Computed values

According to GGA-PBEsol, PdAgSn₆ (R3̄, rhombohedral) (on the lattice of NiAgSn6) has a calculated band gap of 0.00 eV.
According to r²SCAN, Nb6MnAl (Pm-3) has a Poisson's ratio (Hill average) of 0.320, a longitudinal speed of sound in a polycrystal of 6.025 km/s, a transverse speed of sound in a polycrystal of 3.098 km/s and an elastic Debye temperature of 403.4 K.
According to HSE06, ordered Mg₀.₅Hg₀.₅S₀.₂₅Te₀.₇₅ (P3m1, trigonal) has a calculated band gap of 0.39 eV.
According to r²SCAN, ordered Hg₂SnS₁.₅Te₁.₅ (P3m1, trigonal) has a volume of 25.5 Å³/atom.
According to r²SCAN+D3(BJ), AsFI₂ (Cm, monoclinic) has a hole mass (harmonic mean over directions) of 0.572 m_e, a shear modulus (Hill average) of 5.53 GPa, a Young's modulus (Hill average) of 13.87 GPa and a Poisson's ratio (Hill average) of 0.253.
According to HSE06, Ga2TaSbO8 (Cmmm) (at 12 GPa) has a calculated band gap of 3.68 eV.
According to LDA, Ni₂PdSn₂ (P3m1, trigonal) (+1.5% biaxial strain in the (0001) plane) has a density of states within about 0.2 eV of the Fermi level of 0.463 states/eV per atom.
According to r²SCAN, HfPd₉Si₂ (P4/mmm, tetragonal) has an elastic constant C33 of 265.1 GPa, an elastic constant C44 of 91.45 GPa, a Poisson's ratio (Hill average) of 0.329, a longitudinal speed of sound in a polycrystal of 5.100 km/s, a transverse speed of sound in a polycrystal of 2.575 km/s and an elastic Debye temperature of 350.7 K.